At the r2SCAN+rVV10 level, AuSeO₄ [P1̄] (at 300 K) shows a median group speed of heat-carrying modes in the direction of poorest heat conduction of 0.91 km s⁻¹ and a median τph (heat carriers, lowest-κ direction) of 8.1 ps. According to r2SCAN+rVV10, Pd(SO4)2 [C2/m] (at 600 K) has a median speed of the phonons responsible for heat conduction along the easiest heat-flow direction of 2.7 km s⁻¹ and a median τ of heat-carrying phonons along the κ_max direction of 1.9 ps. According to r2SCAN meta-GGA, V₂O₅ [Cc] (at 300 K) has a median speed of heat-carrying phonons of 2.6 km s⁻¹. According to r2SCAN+rVV10, Cu2(OH)3Cl [P21/m] (at 300 K) has a median group speed of heat-carrying modes in the direction of poorest heat conduction of 1.7 km s⁻¹ and a median τph (heat carriers, lowest-κ direction) of 16 ps. According to r2SCAN meta-GGA, Na₂Li₂B₂O₅ [Cmcm] (at 300 K) has a median group speed of heat-carrying modes in the direction of poorest heat conduction of 2.0 km s⁻¹ and a median τph (heat carriers, lowest-κ direction) of 0.89 ps. According to r2SCAN meta-GGA, MgH2Se2O8 [P21/c] (at 300 K) has a median speed of heat-carrying phonons of 2.1 km s⁻¹ and a thermal-conductivity-weighted median phonon lifetime of 6.1 ps. According to r2SCAN meta-GGA, alpha-Na3PO4 [P-421c] (at 300 K) has a median speed of heat-carrying phonons of 2.5 km s⁻¹. At the r2SCAN meta-GGA level, BiAl(BO3)2 [C2] (at 300 K) shows a median speed of the phonons responsible for heat conduction along the easiest heat-flow direction of 2.5 km s⁻¹. According to r2SCAN meta-GGA, TiSnO₄ [I4₁md] (at 300 K) has a median speed of heat-carrying phonons of 3.7 km s⁻¹. According to r2SCAN meta-GGA, SrGaH5 [Pnma] (at 300 K) has a median group speed of heat-carrying modes in the direction of poorest heat conduction of 1.3 km s⁻¹ and a median τph (heat carriers, lowest-κ direction) of 5.4 ps. At the r2SCAN meta-GGA level, RbZn(HSeO₃)₂Br [P2/c] (at 300 K) shows a median speed of the phonons responsible for heat conduction along the easiest heat-flow direction of 1.4 km s⁻¹ and a median τ of heat-carrying phonons along the κ_max direction of 6.1 ps.